Dy4CoCd (F-43m) was studied in DFT (r2SCAN) (remark: 4f moments left out), where its magnetic moment per atom equals 0.00 Bohr magnetons per atom.

Within DFT (r2SCAN), Bi2O9Si3 (P63/m, No. 176) is found to have a magnetic moment per atom of 0.00 Bohr magnetons per atom.

Within r²SCAN+rVV10, Al2AsSb (P-4m2, No. 115) is found to have a magnetic moment per atom of 0.00 Bohr magnetons per atom.

Within revTPSS, Co3Fe2Mn (P4/mmm, No. 123) is found to have a magnetic moment per atom of 2.29 Bohr magnetons per atom.

Within r²SCAN+rVV10, PSe2Ti2 (R-3m, No. 166) is found to have a magnetic moment per atom of 0.00 Bohr magnetons per atom.

Within DFT (r2SCAN), CoFe3Nb2 (P63/mmc, No. 194) is found to have a magnetic moment per atom of 1.48 Bohr magnetons per atom.

Ca2O4Sn (Pbam, No. 55) was studied in DFT (r2SCAN), where its magnetic moment per atom equals 0.00 Bohr magnetons per atom.

Within DFT (r2SCAN), H4Nb5 (I4/m, No. 87) is found to have a magnetic moment per atom of 0.00 Bohr magnetons per atom.

Within DFT (r2SCAN), Co2Fe (P4/mmm, No. 123) is found to have a magnetic moment per atom of 2.21 Bohr magnetons per atom.

F7KSc2 (Cmmm, No. 65) was studied in DFT (r2SCAN), where its magnetic moment per atom equals 0.00 Bohr magnetons per atom.

Within r²SCAN+rVV10, Bi2CaMg2 (P-3m1, No. 164) is found to have a magnetic moment per atom of 0.00 Bohr magnetons per atom.

AlCa2NiO5 (Ima2, No. 46) was studied in DFT (r2SCAN), where its magnetic moment per atom equals 0.11 Bohr magnetons per atom.

Within DFT (r2SCAN), zinc-blende ZnS (F-43m) is found to have a magnetic moment per atom of 0.00 Bohr magnetons per atom.

Within r²SCAN+rVV10, Cd3SSe2 (Cmc21, No. 36) is found to have a magnetic moment per atom of 0.00 Bohr magnetons per atom.

Within DFT (r2SCAN), Ag9Al2K (I41/amd, No. 141) is found to have a magnetic moment per atom of 0.00 Bohr magnetons per atom.

Within r²SCAN+rVV10, SrZnSi (P63/mmc) is found to have a magnetic moment per atom of 0.00 Bohr magnetons per atom.

Within DFT (r2SCAN), weberite-type Na2O7Te2 is found to have a magnetic moment per atom of 0.00 Bohr magnetons per atom.

AsMn2O6P (Pnma, No. 62) was studied in r²SCAN+U, where its magnetic moment per atom equals 0.00 Bohr magnetons per atom.

Within r²SCAN+rVV10, Al2Bi6Ca5 (Pbam, No. 55) is found to have a magnetic moment per atom of 0.00 Bohr magnetons per atom.

GeLi2MgO4 (Pmn21, No. 31) was studied in DFT (r2SCAN), where its magnetic moment per atom equals 0.00 Bohr magnetons per atom.

Within DFT (r2SCAN), Co15Mn2Y2 (R-3m, No. 166) is found to have a magnetic moment per atom of 1.66 Bohr magnetons per atom.

Ba2O6TeZn (Fm-3m, No. 225) was studied in DFT (r2SCAN), where its magnetic moment per atom equals 0.00 Bohr magnetons per atom.

Rb2LiCl3 (Cmcm) was studied in r²SCAN+rVV10, where its magnetic moment per atom equals 0.00 Bohr magnetons per atom.

CCaLa (R3m, No. 160) was studied in DFT (r2SCAN), where its magnetic moment per atom equals 0.00 Bohr magnetons per atom.